Simulation summary

Task: estimate the DFT-PBEsol result for polar orthorhombic (space group No. 29) HfO₂ with Mg on 3.12% of cation sites, compensating V_O on 1.56% and uncompensated V_O on 3.12% of O sites (fully relaxed (zero stress), one Hf₃₁MgO₆₁ SQS realization, single ferroelectric domain, Voigt axes 1 ∥ long lattice vector and 3 ∥ P counted from fluorite) (remark: not checked against measurements).
Answer: piezoelectric constant e33 -1.44 C/m², piezoelectric constant e31 -1.32 C/m², piezoelectric constant e32 -1.31 C/m², piezoelectric constant e15 -0.21 C/m² and piezoelectric constant e24 0.63 C/m²

Task: estimate the DFT (r2SCAN) result for a complex of a substitutional Be impurity and a substitutional O impurity in cubic diamond (carbon) (overall spin moment 1 μB when the defect charge is +1, 0 μB when it is 0) (remark: this method missed its lab check).
Answer: transition level above valence band (+1/0) 0.09 eV and transition level below conduction band (+1/0) 4.27 eV

Task: estimate the PBEsol ΔSCF on r²SCAN geometries result for a Hf atom (bonded to 4 O at 1.97 to 2.20 Å and 1 C at 2.19 Å; bonded to the added C; 2.9 Å into the monoclinic HfO2(001) from the electrode's outer plane) at C on O's site (2.2 Å into the monoclinic HfO2(001) from the electrode's outer plane) in a stack of TaN(001)/monoclinic HfO₂(001)/TaN(001) (remark: atoms' shifts narrowly missed their lab check; one small model of the interface; the stack has a lower, rebuilt form; without the defect, a final state screened by an electron from the metal, up to 1 eV under the poorly screened one; a final state screened by an electron from the metal, up to 1 eV under the poorly screened one; the frozen core made Hf's shifts 21% too large in test molecules).
Answer: core-level Hf 4f binding-energy shift (relative to the same atom without the defect) -0.52 eV, initial-state part of the Hf 4f shift (relative to the same atom without the defect) -0.53 eV and final-state (screening) part of the Hf 4f shift (relative to the same atom without the defect) 0.01 eV

Q: What does r²SCAN+rVV10 give for a shorted capacitor of tetragonal (P4mm) PbTiO₃ (001) on SrO-ended SrRuO₃(001) and under Pt(001) (17 cation planes thick, ending in TiO2, cubic perovskite SrRuO3 and fcc Pt strained to fit the film, abrupt single-domain model, polarized away from the top interface, reached by spontaneous reversal from the opposite polarity, planes counted from the interface that the polarization points away from) (remark: not checked against measurements)?
A: The mean cation Bader charge in cation plane 13 is 2.30 e, the mean cation Bader charge in cation plane 14 is 1.43 e, the mean cation Bader charge in cation plane 15 is 2.29 e, the mean cation Bader charge in cation plane 16 is 1.43 e and the mean cation Bader charge in cation plane 17 is 2.27 e.

Task: estimate the DFT-PBEsol result for Ca diffusion within the Σ5 symmetric tilt grain boundary with (210) boundary plane and [001] tilt axis in fcc Rh (remark: the same calculation in r2SCAN missed its lab check).
Answer: energy of the substitutional Ca above the most stable state of Ca there 0.44 eV, energy of the pair of substitutional Ca and a vacancy on Rh sites above the most stable state of Ca there 0.00 eV and energy of the Ca interstitial or interstitialcy above the most stable state of Ca there 1.51 eV

Q: What does HSE06 on r²SCAN+rVV10 geometries give for yttrium-doped tetragonal HfO₂ (space group P42/nmc) with Y on 6.25% of its cation sites and compensating vacancies on 1.56% of its O sites (polar-phase (111) in-plane lattice, ε∥ = -3%, this phase in its lowest-energy epitaxial orientation, single quasirandom Hf₃₀Y₂O₆₃ supercell) (remark: not checked against measurements; the tetragonal cell is distorted, and is tetragonal only on average)?
A: The calculated band gap (counting any defect levels) is 5.45 eV.

Task: estimate the HISS result for an O vacancy with added 2 F near the interface of Al2O3 on As-terminated In0.5Ga0.5As(001) (1.0 Å into the amorphous Al2O3 from interface 1, the upper As-terminated (001) face of In0.5Ga0.5As against Al2O3) (remark: one site in one model; includes a wider rearrangement of the stack; not checked against measurements).
Answer: binding energy (positive if bound) relative to 2 free F atoms (charge 0 before and after) 11.19 eV, binding energy (positive if bound) relative to 2 free F atoms (Fermi level at the VBM of In0.5Ga0.5As) 11.19 eV, binding energy (positive if bound) relative to 2 free F atoms (Fermi level at mid-gap of In0.5Ga0.5As) 11.19 eV and binding energy (positive if bound) relative to 2 free F atoms (Fermi level at the CBM of In0.5Ga0.5As) 11.19 eV

Task: estimate the DD-PBE0 on HSE06 geometries result for a complex of Zn replacing Sn and Zn replacing Sn in tetragonal rutile tin dioxide (charge -3, spin 1/2, about Cs symmetry, nucleus: Sn with 6 O at 2.02 to 2.09 Å, 4.84 Å from the atom with the most spin, mean of 2 alike).
Answer: net spin on the atom (in its Voronoi cell) 0.000 electrons

Q: What does RPBE give for grain-boundary diffusion of H along the (112̄4)[11̄00] symmetric tilt boundary of hcp Ru (remark: the same calculation in r2SCAN missed its lab check)?
A: The migration barrier of the interstitial H (along [1-100]) is 0.70 eV and the migration barrier of the interstitial H (along [22-4-3]) is 0.62 eV.

Q: What does HSE06 ΔSCF on r²SCAN geometries give for a complex of Ca replacing Y and Zr replacing Y in bixbyite yttrium oxide (charge 0, on the Y site with 6 O at 2.28 Å and the Y site with 6 O at 2.25 to 2.33 Å, atom: O with 1 Zr at 2.06 Å, 2 Y at 2.28 to 2.37 Å and 1 Ca at 2.46 Å, 2.1 Å from the defect) (remark: such values missed their lab check)?
A: The core-level O 1s binding-energy shift (relative to the perfect crystal) is 0.17 eV.

Task: estimate the CCSD(T) with measured sublimation enthalpies and rev-vdW-DF2's formation energy of the solid result for the gas–solid reaction Ti(CH₃)Cl₃(g) + 2 SiH₄(g) → TiSi₂(s) + 2 H₂(g) + CH₄(g) + 3 HCl(g), written per Ti(CH₃)Cl₃ molecule.
Answer: reaction enthalpy at 298 K 0.32 eV

Task: estimate the HSE06 on r²SCAN geometries result for a Ga atom (bonded to 4 O; 3.84 Å from the defect) at interstitial H (charge -1; as a hydroxyl; nearest metals Ga at 2.4 Å, Ga at 2.6 Å, Ga at 2.9 Å, Zn at 3.0 Å and Ga at 3.1 Å) in non-crystalline Ga-Zn oxide of metal composition Ga:Zn = 2:1 (remark: such values missed their lab check; a learned potential made the glass; metals trap two of the electrons).
Answer: quadrupole coupling C_Q of ⁷¹Ga 25.6 MHz

Q: What does r²SCAN on HSE06 geometries give for a complex of P replacing Si and P replacing Si in sinoite (disilicon dinitride oxide) (charge +1, spin 1/2, about C1 symmetry, nucleus: N with 1 P at 1.66 Å and 2 Si at 1.75 to 1.76 Å, 4.69 Å from the atom with the most spin) (remark: this charge is never the stable one; in a test radical the isotropic part was over 25% off the all-electron value)?
A: The isotropic ¹⁴N hyperfine coupling a is 5.57 MHz and the axial ¹⁴N hyperfine coupling b (A∥ = a + 2b) is 1.40 MHz.

Task: estimate the harmonic transition-state theory on r²SCAN+rVV10//rev-vdW-DF2 result for the reaction Al(N(CH3)2)2(Me-amd)* → Al(N(CH3)2)2* + Me-amd* on Al-terminated Ni2Al3(10-11) (Me-amd: N,N'-dimethylacetamidinate) (remark: the same calculation in rev-vdW-DF2 missed its lab check on barriers; the barrier may be far too high, as the path may not begin at the reactant's lowest pose; no saddle, as the path falls straight to the products).
Answer: log10 of the forward rate constant in s⁻¹ (200 °C) 8.0, log10 of the forward rate constant in s⁻¹ (300 °C) 9.0, log10 of the forward rate constant in s⁻¹ (400 °C) 9.7, log10 of the backward rate constant in s⁻¹ (300 °C, per site at unit coverages) 4.1 and log10 of the reaction probability per collision from the gas (300 °C) 0.0

Q: What does r²SCAN ΔSCF on r²SCAN+rVV10 geometries give for a C atom (in C2H6Al; bonded to 3 H and Al; C-Al 1.99 Å) of the adsorbed product of the step O-H* + AlMe3 → O-AlMe2* + CH4 on TiN(111), with a full layer of O in the places of the next N, and H on one O in three (coverage 1.08 per nm²) (remark: not checked against measurements; an idealized termination; the product may have lower forms; the hole is probably overscreened in this small cell)?
A: The core-level C 1s binding-energy shift (relative to C bonded to 3 H and Al in gaseous AlMe3, after adding the adsorbate-free surface's work function) is -1.94 eV and the final-state (screening) part of the C 1s shift (relative to C bonded to 3 H and Al in gaseous AlMe3, after adding the adsorbate-free surface's work function) is -1.46 eV.

Q: What does DFT (r2SCAN) give for an O atom (bonded to 2 Ga and 1 Zn; 2.87 Å from the defect) at two interstitial H from a split H2 (charge 0; as one H on metal and a hydroxyl; the metals nearest to either H are Ga at 1.6 Å, Ga at 2.4 Å, Ga at 2.5 Å, Zn at 2.8 Å and Ga at 3.0 Å) in non-crystalline Ga-Zn oxide of metal composition Ga:Zn = 5:1 (remark: not checked against measurements; a learned potential made the glass; with the core hole its sign may differ)?
A: The initial-state O 1s binding-energy shift (relative to its element's mean in the defect-free film) is 0.11 eV and the initial-state O 1s binding-energy shift (relative to the same atom without the defect) is 0.53 eV.

Q: What does HISS give for Al on Si's site next to N on Si's site in diamond cubic Si [Fd-3m] (net spin 0 μB at charge 0 and 1 μB at charge -1) (remark: this method missed its lab check)?
A: The transition level above valence band (0/-1) is 1.18 eV and the transition level below conduction band (0/-1) is 0.24 eV.

Q: What does ωB97M-V/SMD//B3LYP-D4 give for the second transition state in the aqueous oxidation of the Si-H bond of SiH(SiH3)(OH)-H (a cluster model of silicon) by HO2⁻ (3 further explicit waters, etchant at 1 mol/L, multistep oxidation; at this point: H-O forms, Si-H breaks, O-O breaks and H transfer) (remark: probably too high, as this functional overestimates saddles with a long O-O bond)?
A: The Si-H Wiberg bond order (bond to the leaving group) is 0.53, the intrinsic atomic orbital charge on the central Si is 1.02 e and the intrinsic atomic orbital charge on the leaving H is -0.18 e.

Q: What does PBEsol on r²SCAN+rVV10 geometries give for a perovskite BaZrO₃ supercell of 8 formula units with 1 Zr replaced by Y and another 1 by Nb (stress-free P4/m structure, most stable ordering found, pseudocubic frame with a ≤ b ≤ c) (remark: not checked against measurements)?
A: The mean Born effective charge of O along a is -2.92 e, the mean Born effective charge of O along b is -2.92 e and the mean Born effective charge of O along c is -2.94 e.

Q: What does DFT-PBEsol give for vacancy-compensated Lu-doped Pca2₁ HfO₂, Lu on 6.25% of cation sites and vacancies on 1.56% of O sites (polar-phase (001) in-plane lattice, ε∥ = -2%, this phase in its lowest-energy epitaxial orientation, single quasirandom Hf₃₀Lu₂O₆₃ supercell) (remark: not checked against measurements)?
A: The shortest edge of the pseudocubic cell is 4.928 Å, the middle edge of the pseudocubic cell is 5.131 Å and the longest edge of the pseudocubic cell is 5.258 Å.

Task: estimate the DFT (r2SCAN) result for P at an Nb site in a-Ni₆₀Nb₄₀ (unweighted average over sites) (remark: not checked against measurements; a learned potential made the glass; only 2 sites gave a value; sites were chosen for an easy hop of the host's atom).
Answer: barrier to hop into a neighbouring Nb vacancy 0.23 eV

Q: What does r²SCAN+rVV10//rev-vdW-DF2 give for the transfer of one hydrogen atom from SiH₃Cl* to the surface, leaving SiH₂Cl*, on Cl-modified NiSi(111) (Ni/Si-terminated, 6.9 preadsorbed Cl/nm²) (in-plane cell area 1.16 nm²) (remark: the same calculation in rev-vdW-DF2 missed its lab check on clean surfaces' barriers; the clean surface's value is doubtful; it binds differently on the clean surface)?
A: The energy of the transition state less that on the clean surface, both relative to the gas is 0.41 eV.

Q: What does RPBE on rescaled r²SCAN geometries give for an additional N atom in a-Ru₃₇Ta₃₇N₂₆ (in one cell, at the most stable site, with nearby atoms Ta 2.05, Ta 2.05, Ta 2.09, Ru 2.17 Å away, without zero-point energy) (remark: not checked against measurements; a learned potential made the glass)?
A: The solution energy at the most stable site (per atom, from N2 gas) is -0.84 eV.

Task: estimate the DFT-PBEsol result for diffusion of the Si vacancy along the coincidence interface of Si-terminated NiSi2(111) with N-terminated TiN(111) (lattices matched 7:12 by surface cells, in-plane rotation 10.9°, TiN lattice strained to fit by -2.8% and -2.8%) (remark: the same calculation in r2SCAN missed its lab check; an idealized interface).
Answer: segregation energy from the same defect in bulk NiSi2 (negative if bound) -0.07 eV

Q: What does DFT (r2SCAN) give for hexagonal silicon carbide [P6₃mc] (wurtzite-type, stretched along [0001] with transverse and shear stresses relaxed to zero)?
A: The volume change (at 15% tensile strain) is 14.2 %, the volume change (at 16.2% tensile strain) is 15.5 % and the volume change (at 17.5% tensile strain) is 16.9 %.

Task: estimate the hybrid DFT (HSE06) result for Ni replacing Li in LiNbO3-type lithium tantalate (remark: a charge may not be stable; this method missed its lab check on levels).
Answer: zero phonon line (electron capture at charge +2) 4.20 eV, relaxation energy (electron capture at charge +2) 1.42 eV, mean phonon energy (electron capture at charge +2) 71 meV, lower bound on the Huang Rhys factor (electron capture at charge +2) 19.9, classical barrier to nonradiative capture (electron capture at charge +2) 1.35 eV and emission peak if radiative (electron capture at charge +2) 2.77 eV

Task: estimate the ωB97M-V/SMD//B3LYP-D4 result for Si–N bond cleavage by aqueous H₂PO₄⁻ in the silicon nitride cluster model Si(NH₂)₂F-N(SiH₃)₂ (with 3 extra explicit water molecules and 1 M etchant, via an associative route) (remark: this method missed its lab check; the change with temperature is unreliable; probably overstates the barrier, as another protonated group would leave first; ωB97M-V's Si-N barriers are far below those from measured etch rates).
Answer: Gibbs energy barrier at 80 °C (largest rise from the reactants or any minimum reached first) 51.0 kJ/mol, log10 of the Eyring rate per bond in s⁻¹ (80 °C, 1 mol/L of etchant) 5.3, Gibbs energy barrier at 160 °C (largest rise from the reactants or any minimum reached first) 62.1 kJ/mol and log10 of the Eyring rate per bond in s⁻¹ (160 °C, 1 mol/L of etchant) 5.5

Task: estimate the dielectric-dependent r²SCAN hybrid on r²SCAN geometries result for H interstitial at the As core of the vacancy-type Frank partial in cubic gallium arsenide [F4̄3m] (Burgers vector b = 1/3⟨111⟩, dislocation line ∥ ⟨110⟩, stacking fault plane (111), most stable core found, defect spacing along the line 16.0 Å) (remark: the same calculation in r2SCAN missed its lab check in Si; the clean core has a lower form, which was corrected for; includes the potential of a charged line, which depends on the cell).
Answer: binding energy to the dislocation (positive if they attract, charge +1) 1.44 eV

Q: What does optB88-vdW//rev-vdW-DF2 give for the ALD surface step N₂H₄* + Cl* → NH₂NH* + HCl* on Ir(111) with 7.8 nm⁻² of preadsorbed Cl (in-plane cell area 1.03 nm²) (remark: the same calculation in rev-vdW-DF2 missed its lab check on clean surfaces' barriers; the layer rearranges into a higher form than its reference, and a lower one may exist; the barrier may be too high, as the path starts above the reactants' lowest state; the search may have missed a lower arrangement of the layer)?
A: The activation barrier from the separately adsorbed reactants is 1.15 eV.

Q: What does r²SCAN+rVV10//rev-vdW-DF2 give for the reaction Pt(CH3)3(Cp)* → Pt(cyclo[CCHCHCHCH])(CH3)3* + H* on Si-terminated PtSi(011) (axes b < a < c) precovered with 5.7 I per nm² (in-plane cell area 1.58 nm²) (remark: the same calculation in rev-vdW-DF2 missed its lab check on clean surfaces' barriers; the layer rearranges into a higher form than its reference, and a lower one may exist; it binds differently on the clean surface)?
A: The energy of the transition state less that on the clean surface, both relative to the gas is 1.86 eV.

Task: estimate the binary-encounter-Bethe (BEB) theory on Hartree-Fock orbitals with an ωB97M-V threshold result for gaseous Se(vinyl)2 (name: divinylselenium) (remark: this method missed its lab check).
Answer: peak total electron-impact ionization cross section 13.7 Å²

Q: What does rev-vdW-DF2 give for the reaction Al(CH3)3* → Al(CH3)2* + CH3* on Al-terminated Al3Ta(110) precovered with 7.2 Br per nm² (1.4 nm² cell) (remark: this method missed its lab check on clean surfaces' barriers; the layer has a lower arrangement that the search missed; the surface itself rearranges; counts from the reactant's rearranged layer; may include a further rebuilding of the surface; it binds differently on the clean surface; the clean surface's value is doubtful)?
A: The energy of the transition state less that on the clean surface, both relative to the gas is 0.79 eV.